Simulation summary

As6 Mg4 Rh7 (Im-3m), point defect Zn_Mg, site fraction 1/8
functional: HISS
DOS within ~0.4 eV of E_F: 0.237 states/eV per atom

(110) Ir1 Ru1 surface (I4_1/amd), 8.1 Å thick film
functional: DFT-PBEsol
DOS within ~0.2 eV of E_F: 1.240 states/eV per atom

Pb4SnSe4Te (Cm), (010) surface, 4.3 Å film
functional: DFT-r2SCAN
specific surface energy: 0.21 J/m²

Se8 Si3 Sn1 (C2)
functional: RS-DDH
calculated energy gap: 2.94 eV

Pt1 S1 Se3 Ta1 (P3m1), point defect Se_S[0], 24-atom host supercell
functional: HSE06+D3(BJ)
DOS within ~0.4 eV of E_F: 0.238 states/eV per atom

As3 B8 P5 (Cm)
functional: WC
calculated energy gap: 0.89 eV

Mg4YCu2 (R-3m)
functional: DFT-PBEsol
DOS within ~0.2 eV of E_F: 0.328 states/eV per atom
polycrystalline shear modulus in the Voigt-Reuss-Hill approximation: 29.59 GPa
polycrystalline Young's modulus (Hill): 75.46 GPa
elastic stiffness constant C11: 99.87 GPa
elastic stiffness constant C12: 21.53 GPa
elastic stiffness constant C13: 38.58 GPa

YZn2Al2 (I4/mmm)
functional: DFT-PBEsol
formation enthalpy: -0.43 eV/atom

Co1 Mo1 Ti1 V1 (F-43m), point defect Co_Mo[0], 32-atom host supercell
functional: DFT-r2SCAN
DOS within ~0.4 eV of E_F: 0.641 states/eV per atom
spin polarization around the Fermi energy: 32.54 %
net spin magnetization integrated over the cell: 4.433 μ_B
highest spin magnetic moment among all atomic sites: 1.511 μ_B

Ba1 Ga1 Zn3 (I4mm)
functional: BEEF-vdW
calculated energy gap: 0.00 eV

(11-20) Ge4 S2 Se3 Sn1 surface (R3m), 7.8 Å thick film
functional: DFT-HSE06
remark: doubtful: the cells may differ in a second way, such as a distortion that only some of them made, so their differences needn't come from the stated change
conduction band minimum below the vacuum level: 3.83 eV

magnesium aluminium oxide spinel (Fd-3m), point defect Ni_Mg, site fraction 1/8
functional: DFT-r2SCAN
net spin magnetization integrated over the cell: 2 μ_B
highest spin magnetic moment among all atomic sites: 1.615 μ_B